Simulation summary

* Fe₃Pt₇ [P4/mmm]: r²SCAN bulk modulus K 241 GPa
* Sc₂RuZn₃ [R-3m]: r²SCAN bulk modulus K 120 GPa
* CoP2O6 [C2/c]: r2SCAN+U+rVV10 bulk modulus K 73 GPa
* K₂AuAs [Cmcm]: r²SCAN bulk modulus K 23 GPa
* V₁₅CuC₈ [Cm]: r²SCAN bulk modulus K 224 GPa
* Ba₂In₅P₅ [Pnma]: r2SCAN+rVV10 bulk modulus K 53 GPa
* MgCd₃(CO₃)₄ [R-3]: r²SCAN bulk modulus K 108 GPa
* Sc₂Fe₃Ir [P6₃/mmc]: r²SCAN bulk modulus K 128 GPa